r²SCAN+rVV10 predicts that K₂BaCu₃As₃ [P6̄2m, hexagonal] has a magnetic moment of 0.00 μB/atom.

r²SCAN predicts that NaZnSi3 [I4mm] has a mean atomic volume of 17.8 A^3/atom.

HSE06 predicts that Cs₂RbAu₃ [Immm, orthorhombic] has a computed VBM–CBM gap of 1.39 eV.

r²SCAN gives NaPt₆Zn₄In [P4/mmm, tetragonal] an enthalpy of formation of -0.57 eV/atom.

HSE06 gives Na₃AuTe [P4/nmm, tetragonal] a computed VBM–CBM gap of 0.00 eV.

a learned potential, on a structure that the potential relaxed and DFT didn't gives Ga₄Cr₂O₉ [C2/m, monoclinic] a MLIP-relaxed volume (no DFT relaxation) of 13.00 A^3/atom, an E_f (MLIP energy and geometry, not DFT-relaxed) of -2.212 eV/atom and an energy relative to competing phases from a machine-learning potential, on a geometry optimized with the potential but not with DFT of 79 meV atom⁻¹.

r²SCAN predicts that AlNb₃O₆ [C2/m, monoclinic] has a mean atomic volume of 11.0 A^3/atom.

HSE06 predicts that TlY₂Cl₇ [R3, rhombohedral] has an enthalpy of formation of -2.21 eV/atom.

PBE gives auricupride (Cu₃Au) a magnetic moment of 0.00 μB/atom.

r²SCAN+rVV10 predicts that Si₂H₆Te [Fmm2, orthorhombic] has an enthalpy of formation of 0.00 eV/atom.

HSE06 predicts that PbBi₂O₄Br₂ [I4/mmm, tetragonal] has a computed direct gap Eg^dir of 1.45 eV.

r²SCAN predicts that NaMgPdH6 [F-43m] has an enthalpy of formation of -0.12 eV/atom.